Calculated properties

With PBEsol, we obtain for aluminum and phosphorus co-doped o-HfO2 (Pbcn), dopant contents 3.12% Al and 3.12% P of cation sites (stress-free, one quasi-random Hf30AlPO64 cell) (remark: not checked against measurements; a more distorted form of the stress-free polar phase is lower) an energy referenced to the polar Pca21 structure of 32.5 meV per formula unit.
With HSE06 on r2SCAN+rVV10 geometries, we obtain for titanium-doped o-Hf0.25Zr0.75O2 (Pbcn), dopant content 3.12% of cation sites (stress-free, one quasi-random Zr24Hf7TiO64 cell) (remark: not checked against measurements) an energy referenced to the polar Pca21 structure of 23.3 meV per formula unit.
With PBEsol, we obtain for antipolar orthorhombic (Pbca) HfO2 with Si on 3.12% of the cation sites and Ti on 3.12% of the cation sites (stress-free, one quasi-random Hf30SiTiO64 cell) (remark: not checked against measurements) an energy referenced to the polar Pca21 structure of -3.3 meV per formula unit.
With HSE06 on r2SCAN+rVV10 geometries, we obtain for monoclinic (P21/c) ZrO2 with Sc on 6.25% of the cation sites and Mo on 3.12% of the cation sites (stress-free, one quasi-random Zr29Sc2MoO64 cell) (remark: not checked against measurements) an energy referenced to the polar Pca21 structure of -59.2 meV per formula unit.
Calculations on monoclinic HfO2, space group P21/c, with Sr on 6.25% and Nb on 12.5% of cation sites (stress-free, one quasi-random Hf26Nb4Sr2O64 cell) with HSE06 on r2SCAN+rVV10 geometries (remark: not checked against measurements) yield an energy referenced to the polar Pca21 structure of -78.0 meV per formula unit.
Calculations on Y/Cl co-substituted tetragonal ZrO2 of space group P42/nmc, with Y on 3.12% of cation sites and Cl on 1.56% of anion sites (stress-free, one quasi-random Zr31YO63Cl cell) with PBEsol (remark: the same calculation in r2SCAN+rVV10 missed its lab check) yield an energy referenced to the polar Pca21 structure of 34.7 meV per formula unit.
Calculations on antipolar orthorhombic (Pbca) ZrO2 with Sc on 12.5% of the cation sites and Mo on 6.25% of the cation sites (stress-free, one quasi-random Zr26Sc4Mo2O64 cell) with r²SCAN (remark: not checked against measurements) yield an energy referenced to the polar Pca21 structure of 2.2 meV per formula unit.
With PBEsol, we obtain for P42/nmc tetragonal Hf0.25Zr0.75O2, Ca on 6.25% of cation sites, compensating O vacancies on 3.12% of O sites (stress-free, one quasi-random Zr23Hf7Ca2O62 cell) (remark: the same calculation in r2SCAN+rVV10 missed its lab check; the tetragonal cell is distorted, and is tetragonal only on average) an energy referenced to the polar Pca21 structure of -24.5 meV per formula unit.
With PBEsol, we obtain for P42/nmc tetragonal Hf0.25Zr0.75O2, Gd on 6.25% of cation sites, compensating O vacancies on 1.56% of O sites (stress-free, one quasi-random Zr23Hf7Gd2O63 cell) (remark: the same calculation in r2SCAN+rVV10 missed its lab check) an energy referenced to the polar Pca21 structure of 6.4 meV per formula unit.
Calculations on tetragonal (P42/nmc) Hf0.5Zr0.5O2 with Ge on 3.12% of the cation sites and Ti on 3.12% of the cation sites (stress-free, one quasi-random Hf15Zr15GeTiO64 cell) with PBEsol (remark: the same calculation in r2SCAN+rVV10 missed its lab check) yield an energy referenced to the polar Pca21 structure of 20.4 meV per formula unit.
Calculations on HfO2 in the tetragonal P42/nmc phase with 6.25% magnesium and 12.5% niobium substitution on the cation sublattice (stress-free, one quasi-random Hf26Nb4Mg2O64 cell) with LDA (remark: the same calculation in r2SCAN+rVV10 missed its lab check; the tetragonal cell is distorted, and is tetragonal only on average) yield an energy referenced to the polar Pca21 structure of 46.9 meV per formula unit.
With r²SCAN, we obtain for Y/V-codoped HfO2 in the antipolar Pbca phase, 3.12 cation% Y and 3.12 cation% V (stress-free, one quasi-random Hf30YVO64 cell) (remark: not checked against measurements) an energy referenced to the polar Pca21 structure of -8.4 meV per formula unit.
Calculations on La/W-codoped Hf0.5Zr0.5O2 in the antipolar Pbca phase, 12.5 cation% La and 6.25 cation% W (stress-free, one quasi-random Hf13Zr13La4W2O64 cell) with PBEsol (remark: not checked against measurements) yield an energy referenced to the polar Pca21 structure of 3.7 meV per formula unit.
Calculations on the antipolar Pbca polymorph of ZrO2 containing 3.12% aluminum in its cation sublattice and 1.56% hydrogen in its anion sublattice (stress-free, one quasi-random Zr31AlO63H cell) with HSE06 on r2SCAN+rVV10 geometries (remark: not checked against measurements) yield an energy referenced to the polar Pca21 structure of 2.1 meV per formula unit.
Calculations on Y:HfO2 in the antipolar Pbca phase with 12.5% cation-site substitution and compensating vacancies on 3.12% of the O sublattice, dopants filling adjacent polar-phase (010) cation planes in turn (stress-free, Hf28Y4O62 cell) with PBEsol (remark: not checked against measurements) yield an energy referenced to the polar Pca21 structure of 0.9 meV per formula unit.
With PBEsol, we obtain for monoclinic HfO2, space group P21/c, with Mg on 6.25% and Ta on 12.5% of cation sites (stress-free, one quasi-random Hf26Ta4Mg2O64 cell) (remark: not checked against measurements) an energy referenced to the polar Pca21 structure of -72.0 meV per formula unit.
Calculations on antipolar orthorhombic (Pbca) ZrO2 with S on 6.25% of the anion sites (stress-free, Zr32O60S4 cell) with r²SCAN (remark: not checked against measurements) yield an energy referenced to the polar Pca21 structure of -25.9 meV per formula unit.
With r2SCAN+rVV10, we obtain for C-doped m-Hf0.5Zr0.5O2 (P21/c), 3.12% of anion sites substituted, with 3.12% compensating O vacancies (stress-free, one quasi-random Hf16Zr16C2O60 cell) (remark: not checked against measurements) an energy referenced to the polar Pca21 structure of -33.0 meV per formula unit.
With r²SCAN, we obtain for Y/H co-substituted tetragonal Hf0.5Zr0.5O2 of space group P42/nmc, with Y on 3.12% of cation sites and H on 1.56% of anion sites (stress-free, one quasi-random Zr16Hf15YO63H cell) (remark: the same calculation in r2SCAN+rVV10 missed its lab check) an energy referenced to the polar Pca21 structure of 51.5 meV per formula unit.
Calculations on monoclinic (P21/c) ZrO2 with La on 12.5% of the cation sites and Mo on 6.25% of the cation sites (stress-free, one quasi-random Zr26La4Mo2O64 cell) with HSE06 on r2SCAN+rVV10 geometries (remark: not checked against measurements; the monoclinic phase is strongly distorted) yield an energy referenced to the polar Pca21 structure of -45.9 meV per formula unit.
With PBEsol, we obtain for Mg-doped monoclinic ZrO2 (P21/c) with 3.12% of cation sites doped, charge-compensating O vacancies on 1.56% of O sites and uncompensated O vacancies on a further 3.12% (stress-free, one quasi-random Zr31MgO61 cell) (remark: not checked against measurements) an energy referenced to the polar Pca21 structure of -41.4 meV per formula unit.
Calculations on K-substituted m-phase HfO2 (P21/c) with a K cation fraction of 6.25% and a compensating O-vacancy fraction of 4.69% (stress-free, one quasi-random Hf30K2O61 cell) with HSE06 on r2SCAN+rVV10 geometries (remark: not checked against measurements; the polar phase is strongly distorted) yield an energy referenced to the polar Pca21 structure of -59.2 meV per formula unit.
With r²SCAN, we obtain for Y/Mo-codoped HfO2 in the antipolar Pbca phase, 12.5 cation% Y and 6.25 cation% Mo (stress-free, one quasi-random Hf26Y4Mo2O64 cell) (remark: not checked against measurements) an energy referenced to the polar Pca21 structure of -2.1 meV per formula unit.
With r2SCAN+rVV10, we obtain for antipolar orthorhombic (Pbca) Hf0.5Zr0.5O2 doped with 6.25 cat.% Tb, charge-compensated by oxygen vacancies on 1.56% of the O sites (stress-free, one quasi-random Hf15Zr15Tb2O63 cell) (remark: not checked against measurements) an energy referenced to the polar Pca21 structure of -12.5 meV per formula unit.
Calculations on monoclinic HfO2, space group P21/c, with Ba on 3.12% and W on 3.12% of cation sites (stress-free, one quasi-random Hf30BaWO64 cell) with r²SCAN (remark: not checked against measurements) yield an energy referenced to the polar Pca21 structure of -46.1 meV per formula unit.
With r²SCAN, we obtain for P42/nmc tetragonal HfO2, Ho on 12.5% of cation sites, compensating O vacancies on 3.12% of O sites (stress-free, one quasi-random Hf28Ho4O62 cell) (remark: the same calculation in r2SCAN+rVV10 missed its lab check; the tetragonal cell is distorted, and is tetragonal only on average) an energy referenced to the polar Pca21 structure of -2.8 meV per formula unit.
With r2SCAN+rVV10, we obtain for germanium and cerium co-doped o-Hf0.5Zr0.5O2 (Pbcn), dopant contents 3.12% Ge and 3.12% Ce of cation sites (stress-free, one quasi-random Hf15Zr15GeCeO64 cell) (remark: not checked against measurements) an energy referenced to the polar Pca21 structure of 73.0 meV per formula unit.
Calculations on Hf0.5Zr0.5O2 in the tetragonal P42/nmc phase with 3.12% barium and 6.25% tantalum substitution on the cation sublattice (stress-free, one quasi-random Zr15Hf14Ta2BaO64 cell) with LDA (remark: the same calculation in r2SCAN+rVV10 missed its lab check; the tetragonal cell is distorted, and is tetragonal only on average) yield an energy referenced to the polar Pca21 structure of 25.9 meV per formula unit.
Calculations on tetragonal (P42/nmc) Hf0.5Zr0.5O2 with Y on 6.25% of the cation sites and P on 6.25% of the cation sites (stress-free, one quasi-random Hf14Zr14Y2P2O64 cell) with LDA (remark: the same calculation in r2SCAN+rVV10 missed its lab check; the tetragonal cell is distorted, and is tetragonal only on average) yield an energy referenced to the polar Pca21 structure of -105.5 meV per formula unit.
With PBEsol, we obtain for P42/nmc ZrO2 containing 3.12 cation% Mg, compensating O vacancies on 1.56% and further uncompensated O vacancies on 1.56% of the O sites (stress-free, one quasi-random Zr31MgO62 cell) (remark: the same calculation in r2SCAN+rVV10 missed its lab check) an energy referenced to the polar Pca21 structure of 11.5 meV per formula unit.